With transition-state theory on HSE06-D3(BJ)//r2SCAN+rVV10, we obtain for the reaction N-H* + Ru(tmm)(CO)3 → N-Ru(CO)3(tmm·H)* (Ru(tmm)(CO)3 = tricarbonyl(trimethylenemethane)ruthenium) at a full inhibitor layer of acetylacetone (enol) (bound by Hacac + NH2* → C5H7O2* + NH3; 3.4 per nm²), less one molecule per cell, on NH2/NH-terminated amorphous Si3N4 (4.3 NH2/nm², 4.3 NH/nm²) (10 Pa gas pressure, 1.16 nm² cell) (remark: not checked against measurements; its edge-sharing tetrahedra may be unusually reactive; one patch of a glass that a learned potential made; other bonds change too; the product can fall back, so it assumes a further step that takes 1 s; the slab has a lower form; with estimated vibrations) a log10 of the site-normalized net reaction rate in s⁻¹ at 150 °C, with competing channels neglected of -29.5, a log10 of the site-normalized net reaction rate in s⁻¹ at 250 °C, with competing channels neglected of -24.1 and a log10 of the site-normalized net reaction rate in s⁻¹ at 350 °C, with competing channels neglected of -21.7.
With transition-state theory on ωB97M-V//r2SCAN+rVV10, we obtain for the reaction O-[C6H15Si]* + MoO2Cl2 → O-MoOCl2(O[C6H15Si])* at a full inhibitor layer of butyl(dimethylamino)dimethylsilane (bound by SiMe2(nBu)(NMe2) + H* → SiC6H15* + C2H7N; 2.1 per nm²), less one molecule per cell, on amorphous SiO2 with 4.1 OH per 100 Å² of surface (10 Pa gas pressure, 1.45 nm² cell) (remark: not checked against measurements; an unconfirmed saddle; one patch of a glass that a learned potential made; the product can fall back, so it assumes a further step that takes 1 s; the slab has a lower form; with estimated vibrations) a log10 of the site-normalized net reaction rate in s⁻¹ at 250 °C, with competing channels neglected of -9.8, a log10 of the site-normalized net reaction rate in s⁻¹ at 400 °C, with competing channels neglected of -10.5 and a log10 of the site-normalized net reaction rate in s⁻¹ at 550 °C, with competing channels neglected of -11.1.
Calculations on the reaction RuCp2 → C10H9Ru* + H* (by C-H scission, with the H going to the surface's N; RuCp2 = bis(cyclopentadienyl)ruthenium) at a full inhibitor layer of bis(dimethylamino)dimethylsilane (bound by SiMe2(NMe2)2 → SiC4H12N* + C2H6N*; 1.1 per nm²), less one molecule per cell, on clean TiN(100) surface (10 Pa gas pressure, 1.78 nm² cell) with transition-state theory on rev-vdW-DF2//r2SCAN+rVV10 (remark: not checked against measurements; the product can fall back, so it assumes a further step that takes 1 s; with estimated vibrations) yield a log10 of the site-normalized net reaction rate in s⁻¹ at 150 °C, with competing channels neglected of -11.8, a log10 of the site-normalized net reaction rate in s⁻¹ at 250 °C, with competing channels neglected of -11.9 and a log10 of the site-normalized net reaction rate in s⁻¹ at 350 °C, with competing channels neglected of -11.9.
With transition-state theory on r2SCAN+rVV10, we obtain for the reaction Hhfac → C5HF6O2* + H* (by C-H scission; Hhfac = hexafluoroacetylacetone (enol)) on bare W(110) (1.13 nm² cell, gas at 10 Pa) (remark: this method missed its lab check on sticking probabilities; assumes that the H is carried off; with estimated vibrations) a log10 of the site-normalized net reaction rate in s⁻¹ at 150 °C, with competing channels neglected of 0.9, a log10 of the site-normalized net reaction rate in s⁻¹ at 250 °C, with competing channels neglected of 3.3, a log10 of the site-normalized net reaction rate in s⁻¹ at 350 °C, with competing channels neglected of 4.1 and a log10 of the site-normalized net reaction rate in s⁻¹ at 450 °C, with competing channels neglected of 4.1.
With transition-state theory on ωB97M-V//r2SCAN+rVV10, we obtain for the reaction Hf(MeCp)2Me2 → Hf(MeCp)2Me* + Me* (Hf(MeCp)2Me2 = dimethylbis(methylcyclopentadienyl)hafnium) on hydroxylated (-111) surface of monoclinic ZrO2, with 4.5 bridging OH groups per nm² (10 Pa gas pressure, 1.33 nm² cell) (remark: r2SCAN+rVV10 missed its lab check on sticking probabilities; the product can fall back, so it assumes a further step that takes 1 s; with estimated vibrations) a log10 of the site-normalized net reaction rate in s⁻¹ at 150 °C, with competing channels neglected of 1.9, a log10 of the site-normalized net reaction rate in s⁻¹ at 250 °C, with competing channels neglected of -1.2, a log10 of the site-normalized net reaction rate in s⁻¹ at 350 °C, with competing channels neglected of -3.4 and a log10 of the site-normalized net reaction rate in s⁻¹ at 450 °C, with competing channels neglected of -5.0.
Calculations on the reaction Ru(dmpd)2 → C14H21Ru* + H* (by C-H scission; Ru(dmpd)2 = bis(2,4-dimethylpentadienyl)ruthenium) at a full inhibitor layer of acetic acid (bound by AcOH → C2H3O2* + ½ H2; 7.6 per nm²) on bare Ru(0001) (1.57 nm² cell, gas at 10 Pa) with transition-state theory on r2SCAN+rVV10 (remark: not checked against measurements; from a constrained structure, not a true saddle; the final products' energy is unknown; the inhibitors move aside, over an unknown barrier; with estimated vibrations) yield a log10 of the site-normalized net reaction rate in s⁻¹ at 150 °C, with competing channels neglected of -47.3, a log10 of the site-normalized net reaction rate in s⁻¹ at 250 °C, with competing channels neglected of -38.8 and a log10 of the site-normalized net reaction rate in s⁻¹ at 350 °C, with competing channels neglected of -33.0.
Calculations on the reaction O-H* + HfCp(NMe2)3 → O-Hf(C5H5)(NMe2)2* + HNMe2 (HfCp(NMe2)3 = (cyclopentadienyl)tris(dimethylamido)hafnium) at a full inhibitor layer of trimethoxy(propyl)silane (bound by Si(nPr)(OMe)3 + H* → SiC5H13O2* + CH4O; 2.5 per nm²) on amorphous HfO2 with 6.7 OH per 100 Å² of surface (10 Pa gas pressure, 1.19 nm² cell) with transition-state theory on r2SCAN+rVV10 (remark: not checked against measurements; from a constrained structure, not a true saddle; one patch of a glass that a learned potential made; the final products' energy is unknown; with estimated vibrations) yield a log10 of the site-normalized net reaction rate in s⁻¹ at 150 °C, with competing channels neglected of -47.6, a log10 of the site-normalized net reaction rate in s⁻¹ at 250 °C, with competing channels neglected of -39.9 and a log10 of the site-normalized net reaction rate in s⁻¹ at 350 °C, with competing channels neglected of -34.6.
With transition-state theory on ωB97M-V//r2SCAN+rVV10, we obtain for the reaction Ru(EtCp)2 → Ru(EtCp)* + EtCp* (Ru(EtCp)2 = bis(ethylcyclopentadienyl)ruthenium) on clean amorphous Al2O3 (10 Pa gas pressure, 1.11 nm² cell) (remark: r2SCAN+rVV10 missed its lab check on sticking probabilities; includes a rearrangement of the surface; one patch of a glass that a learned potential made; the product can fall back, so it assumes a further step that takes 1 s; the saddle covers only part of the step) a log10 of the site-normalized net reaction rate in s⁻¹ at 150 °C, with competing channels neglected of -22.3, a log10 of the site-normalized net reaction rate in s⁻¹ at 250 °C, with competing channels neglected of -17.9, a log10 of the site-normalized net reaction rate in s⁻¹ at 350 °C, with competing channels neglected of -16.0 and a log10 of the site-normalized net reaction rate in s⁻¹ at 450 °C, with competing channels neglected of -15.7.
Calculations on the reaction OH* + EtOH → OEt* + H2O (EtOH = ethanol) on amorphous Ta2O5 with 4.7 OH per nm² (1.27 nm² cell, gas at 10 Pa) with transition-state theory on HSE06-D3(BJ)//r2SCAN+rVV10 (remark: r2SCAN+rVV10 missed its lab check on sticking probabilities; one patch of a glass that a learned potential made; the slab has a lower form) yield a log10 of the site-normalized net reaction rate in s⁻¹ at 150 °C, with competing channels neglected of 4.3, a log10 of the site-normalized net reaction rate in s⁻¹ at 250 °C, with competing channels neglected of 3.7, a log10 of the site-normalized net reaction rate in s⁻¹ at 350 °C, with competing channels neglected of 3.1 and a log10 of the site-normalized net reaction rate in s⁻¹ at 450 °C, with competing channels neglected of 2.7.
With transition-state theory on HSE06-D3(BJ)//r2SCAN+rVV10, we obtain for the reaction O-H* + PH3 → O-PH2* + H2 on amorphous Si2N2O slab bearing NH2 (1.7 nm⁻²), OH (3.4 nm⁻²) and NH (3.4 nm⁻²) (10 Pa gas pressure, 1.18 nm² cell) (remark: r2SCAN+rVV10 missed its lab check on sticking probabilities; its edge-sharing tetrahedra may be unusually reactive; one patch of a glass that a learned potential made; the slab has a lower form; with estimated vibrations) a log10 of the site-normalized net reaction rate in s⁻¹ at 150 °C, with competing channels neglected of -27.4, a log10 of the site-normalized net reaction rate in s⁻¹ at 250 °C, with competing channels neglected of -22.0, a log10 of the site-normalized net reaction rate in s⁻¹ at 350 °C, with competing channels neglected of -18.3 and a log10 of the site-normalized net reaction rate in s⁻¹ at 450 °C, with competing channels neglected of -15.6.
Calculations on the reaction HfCl4 → HfCl3* + Cl* on bare Cu(111) (0.88 nm² cell, gas at 10 Pa) with transition-state theory on optB88-vdW//r2SCAN+rVV10 (remark: r2SCAN+rVV10 missed its lab check on sticking probabilities; the product can fall back, so it assumes a further step that takes 1 s) yield a log10 of the site-normalized net reaction rate in s⁻¹ at 150 °C, with competing channels neglected of -3.9, a log10 of the site-normalized net reaction rate in s⁻¹ at 250 °C, with competing channels neglected of -5.5, a log10 of the site-normalized net reaction rate in s⁻¹ at 350 °C, with competing channels neglected of -6.5 and a log10 of the site-normalized net reaction rate in s⁻¹ at 450 °C, with competing channels neglected of -7.3.
With transition-state theory on HSE06-D3(BJ)//r2SCAN+rVV10, we obtain for the reaction SnCl4 → SnCl3* + Cl* (opening one of the surface's Si-Si bonds) on Si(100)-(2×1), with one H on each dimer atom (1.18 nm² cell, gas at 10 Pa) (remark: r2SCAN+rVV10 missed its lab check on sticking probabilities; other bonds change too; with estimated vibrations) a log10 of the site-normalized net reaction rate in s⁻¹ at 150 °C, with competing channels neglected of -9.1, a log10 of the site-normalized net reaction rate in s⁻¹ at 250 °C, with competing channels neglected of -7.3, a log10 of the site-normalized net reaction rate in s⁻¹ at 350 °C, with competing channels neglected of -6.1 and a log10 of the site-normalized net reaction rate in s⁻¹ at 450 °C, with competing channels neglected of -5.4.